Calculated properties

## triclinic HfZrO4 (110) [baddeleyite (110)] grown on ZnSnF6 (11-20)
r2SCAN+rVV10 with HSE06 band edges results
valence offset (film less substrate): 1.97 eV
conduction offset (film less substrate): 1.01 eV

## InSb (111)A grown on hexagonal MoTe2 (0001)
r2SCAN+rVV10 with HSE06 band edges results
valence offset (film less substrate): 0.867 eV
conduction offset (film less substrate): -0.253 eV

## Ba2OTe (001) grown on BaSiO3 (001)
r2SCAN+rVV10 with HSE06 band edges results
valence offset (film less substrate): 2.65 eV
conduction offset (film less substrate): -1.39 eV

## Fd-3m MgAl2O4(110) on Fd-3m ZnGa2O4(110)
r2SCAN+rVV10 with HSE06 band edges results
valence offset (film less substrate): -0.301 eV
conduction offset (film less substrate): 2.55 eV

## B6O (10-11) grown on Si (100)
r2SCAN+rVV10 with HSE06 band edges results
valence offset (film less substrate): -1.43 eV
conduction offset (film less substrate): 0.254 eV

## HfS2 (0001) grown on YCuO2 (11-20)
r2SCAN+rVV10 with HSE06 band edges results
valence offset (film less substrate): -0.836 eV
conduction offset (film less substrate): -2.92 eV

## TlBiS2 (0001) grown on GaAs (111)B
r2SCAN+rVV10 with HSE06 band edges results
valence offset (film less substrate): -0.994 eV
conduction offset (film less substrate): -1.90 eV

## BaSiO3 (001) grown on TiO2 (110) (P42/mnm), fit 2
r2SCAN+rVV10 with HSE06 band edges results
valence offset (film less substrate): -0.799 eV
conduction offset (film less substrate): 2.29 eV

## ZrSe3 (001) grown on MgO (100)
r2SCAN+rVV10 with HSE06 band edges results
valence offset (film less substrate): 0.681 eV
conduction offset (film less substrate): -5.07 eV

## ZnO (11-20) grown on AlGaAs2 (112) [zincblende (110)]
r2SCAN+rVV10 with HSE06 band edges results
valence offset (film less substrate): -1.41 eV
conduction offset (film less substrate): -0.637 eV

## Be2C (111) grown on rhombohedral Al2O3 (01-12)
r2SCAN+rVV10 with HSE06 band edges results
valence offset (film less substrate): 4.54 eV
conduction offset (film less substrate): -1.75 eV

## ZnSiN2 (100) grown on Cu3AsS4 (110)
r2SCAN+rVV10 with HSE06 band edges results
valence offset (film less substrate): -1.10 eV
conduction offset (film less substrate): 2.81 eV